Calculated properties

| Compound | Space group | System | Functional | Remark | Result |
|---|---|---|---|---|---|
| monoclinic YSc₅N₆ | C2/m | - | r2SCAN meta-GGA | - | bulk modulus 203 GPa |
| orthorhombic CuPt₂O₃ | Cccm | - | r²SCAN+rVV10 | - | maximum local moment m_max 0.58 μ_B; saturation magnetization 0.00 T; energy change from FM to the most stable non-FM ordering -35 meV per magnetic atom |
| Ga2OF4 | P-3c1 | - | r2SCAN meta-GGA | - | bulk modulus 86 GPa |
| cubic Mn₂FeSi | F-43m | - | r2SCAN meta-GGA | - | formation enthalpy -0.2 eV atom⁻¹ |
| rhombohedral Mg₂Al₃CrS₈ | R-3m | - | r2SCAN meta-GGA | - | bulk modulus 88 GPa |
| monoclinic Cu₂Ti₃O₈ | C2/m | - | r²SCAN+U | - | minimum optical phonon frequency at q = 0 95 cm^-1 |
| orthorhombic CsInSb₂As₂ | C222₁ | temperature: 600, bands: hse06, carriers: electrons, doping: 19 | r²SCAN's bands fitted to HSE06's (with spin-orbit coupling) | - | HSE06 band gap of the underlying bands, including spin–orbit coupling 1.50 eV |
| tetragonal MgMnSe₂ | P-4m2 | - | HSE06 hybrid DFT | - | computed band gap 3.5 eV |
| monoclinic AlSi₂ON₃ | P2₁/m | - | first-order quasi-harmonic phonons in HSE06 (with r²SCAN's k-mesh correction) | - | V(300 K) from first-order QHA with HSE06 10.84 A^3/atom; fraction of the positive contribution to thermal expansion canceled by modes with negative Grüneisen parameters at 300 K (HSE06) 30 % |
| hexagonal PbMnO₃ | P6₃/mmc | - | r²SCAN+U | - | cell volume per atom 12 A^3/atom |
| monoclinic Pb₄Sn₂SbAsO₁₃(0 0 1) slab | C2 | - | r2SCAN meta-GGA | - | E_surf 0.8 J/m^2 |
| monoclinic Ba₁₁Cd₆Sb₁₂ | C2/m | - | HSE06 hybrid DFT | - | computed minimum direct band gap 0.68 eV |
| Co2Ni3Ag7Al4Ge2 | P4/mmm | - | r2SCAN meta-GGA | the magnetic order is undecided | maximum local moment m_max 0.91 μ_B; saturation magnetization 0.08 T; abs((N_↑ − N_↓)/(N_↑ + N_↓)) at E_F 1 %; energy change from FM to the most stable non-FM ordering 1 meV per magnetic atom |
| orthorhombic La₂Bi₁₂O₁₄(TeO₃)₄TeSe₂ | Fmm2 | - | r²SCAN+rVV10 | - | total magnetic moment per atom 0.0 μB/atom |
| monoclinic Ca₂CuNi₂V₃O₁₂ | C2/c | - | r²SCAN+U | - | computed band gap 1.2 eV |
| rhombohedral MgGe₂P₂Cl₂ | R-3m | - | HSE06 hybrid DFT | - | computed minimum direct band gap 2.83 eV |
| monoclinic LiCoSiO₄ | C2 | - | r²SCAN+U | - | total magnetic moment per atom 0.0 μB/atom |
| LaBiTh2O4 | P4/mmm | temperature: 300 | Boltzmann equation in r²SCAN | - | BTE-calculated mean phonon thermal conductivity κ_ph at 300 K using the r²SCAN functional 6.57 W m-1 K-1; κ_lat along the lowest-conductivity axis (T = 300 K, r²SCAN) 3.16 W m-1 K-1; lattice thermal conductivity anisotropy κ_max/κ_min at 300 K (r2SCAN) 2.6; mean phonon Γ/ω (r2SCAN, 300 K) 1.8 %; fractional contribution of intermode tunnelling to κ_ph at T = 300 K from the phonon Boltzmann equation in r2SCAN 2.38 % |
| La3Sc2Al3O12 | Ia-3d | temperature: 300 | Boltzmann equation in r²SCAN | - | κ_l,avg at T = 300 K (r²SCAN) 7 W m-1 K-1; lowest principal lattice thermal conductivity at 300 K from the phonon Boltzmann equation with r2SCAN force constants 6.98 W m-1 K-1; κ_L anisotropy (max/min) at 300 K from the r²SCAN phonon BTE 1.00; r2SCAN BTE mode-averaged phonon linewidth normalized by frequency at 300 K 1.28 %; fractional contribution of intermode tunnelling to κ_ph at T = 300 K from the phonon Boltzmann equation in r2SCAN 12.32 % |
| Y2Pt3Al5 | Cmc21 | - | r2SCAN meta-GGA | - | second-highest principal plasma energy divided by the highest 0.57; flat-surface solar absorptance 41 %; visible light transmittance of a film 10 nm thick 34 %; −ε′/ε″ (633 nm) 0.18; 633 nm reflectivity 52 %; polarization contrast in reflectance at 633 nm 9 points |
| cubic ThPdSn | F-43m | - | r2SCAN meta-GGA | - | formation enthalpy -1.0 eV atom⁻¹ |
| orthorhombic Zn₃CrN₄ | Pmn2₁ | - | HSE06 hybrid DFT | - | computed band gap 2.1 eV |
| tetragonal ScHf₄C₅ | I4/m | - | r2SCAN meta-GGA | - | resistivity ρ at 300 K 9 uOhm cm |
| orthorhombic VFeNi₂B₃ | Pnma | - | r2SCAN meta-GGA | - | calculated density 7.02 g/cm^3; E_coh per atom 5.67 eV atom⁻¹; total density of states (TDOS) at E_F 0.522 per eV per atom |